Within ωB97X-D3(BJ), gaseous Al(OMe)2⁻ (singlet, anion of: dimethoxoaluminium) is found to have a ZPE of 2.242 eV.
Within ωB97X-D3(BJ), gaseous SnH(NH2)3⁻ (doublet, anion of: triamidohydridotin) (remark: the ion is at best metastable) is found to have a ZPE of 2.169 eV.
Within ωB97X-D3(BJ), gaseous B(AsH3)⁺ (singlet, cation of: (arsine)boron) is found to have a ZPE of 0.680 eV, a lowest harmonic vibrational wavenumber of 311 cm-1 and a highest harmonic frequency of 2386 cm-1.
gaseous Ni(OH)(acac) (name: (acetylacetonato)(hydroxo)nickel) was studied in ωB97X-D3(BJ), where its ZPE equals 3.447 eV.
Within ωB97X-D3(BJ), gaseous AsH2(NMe2)⁻ (doublet, anion of: (dimethylamino)arsine) (remark: the ion is at best metastable) is found to have a ZPE of 2.541 eV.
Within ωB97X-D3(BJ), gaseous SnH2(NH2)2⁻ (doublet, anion of: diamidodihydridotin) (remark: the ion is at best metastable) is found to have a ZPE of 1.656 eV.
Within ωB97X-D3(BJ), gaseous Zr(OH)2⁺ (doublet, cation of: dihydroxozirconium) is found to have a ZPE of 0.708 eV, a lowest harmonic vibrational wavenumber of 159 cm-1 and a highest harmonic frequency of 3902 cm-1.
Within ωB97X-D3(BJ), gaseous InMe(NHMe) (name: methyl(methylamido)indium) is found to have a ZPE of 2.407 eV.
Within ωB97X-D3(BJ), gaseous AlMeBr (name: bromo(methyl)aluminium) is found to have a ZPE of 0.989 eV, a lowest harmonic vibrational wavenumber of 89 cm-1 and a highest harmonic frequency of 3156 cm-1.
Within ωB97X-D3(BJ), gaseous GeH3(NiPr2)⁺ (doublet, cation of: (diisopropylamino)germane) is found to have a ZPE of 5.997 eV.
gaseous Si5H12 (name: neopentasilane) was studied in ωB97X-D3(BJ), where its ZPE equals 2.786 eV.
Within ωB97X-D3(BJ), gaseous IrI(CO) (name: carbonyliodoiridium) (remark: a ground state's spin is unsure) is found to have a ZPE of 0.229 eV.
gaseous SnMe(OH)2⁺ (singlet, cation of: dihydroxo(methyl)tin) was studied in ωB97X-D3(BJ), where its ZPE equals 1.732 eV.
gaseous RuH2Cl⁻ (triplet, anion of: chlorodihydridoruthenium) was studied in ωB97X-D3(BJ), where its ZPE equals 0.330 eV.
gaseous MoCpCl (name: chloro(cyclopentadienyl)molybdenum) was studied in ωB97X-D3(BJ), where its ZPE equals 2.312 eV.
Within ωB97X-D3(BJ), gaseous GeH3(OSiMe3) (name: (trimethylsiloxy)germane) is found to have a ZPE of 3.809 eV.
Within ωB97X-D3(BJ), gaseous InBr3(PMe3)⁻ (doublet, anion of: tribromo(trimethylphosphine)indium) is found to have a ZPE of 3.186 eV.
gaseous PI⁺ (doublet, cation of: phosphorus monoiodide) was studied in ωB97X-D3(BJ), where its ZPE equals 0.031 eV and its ωe equals 503 cm-1.
gaseous MoI5⁻ (triplet, anion of: molybdenum pentaiodide) was studied in ωB97X-D3(BJ), where its ZPE equals 0.096 eV, its lowest harmonic vibrational wavenumber equals 32 cm-1 and its highest harmonic frequency equals 279 cm-1.
Within ωB97X-D3(BJ), gaseous Mg(SMe)2⁺ (doublet, cation of: bis(methanethiolato)magnesium) is found to have a ZPE of 2.108 eV.
gaseous RuO2Br⁻ (singlet, anion of: bromodioxoruthenium) was studied in ωB97X-D3(BJ), where its ZPE equals 0.178 eV.
Within ωB97X-D3(BJ), gaseous SiH2F2⁻ (doublet, anion of: difluorosilane) (remark: the ion is at best metastable) is found to have a ZPE of 0.538 eV, a lowest harmonic vibrational wavenumber of 244 cm-1 and a highest harmonic frequency of 2072 cm-1.
Within ωB97X-D3(BJ), gaseous SiCl3(NH2)⁻ (doublet, anion of: aminotrichlorosilane) is found to have a ZPE of 0.833 eV, a lowest harmonic vibrational wavenumber of 103 cm-1 and a highest harmonic frequency of 3715 cm-1.
Within ωB97X-D3(BJ), gaseous IrF2⁻ (triplet, anion of: iridium difluoride) is found to have a ZPE of 0.094 eV.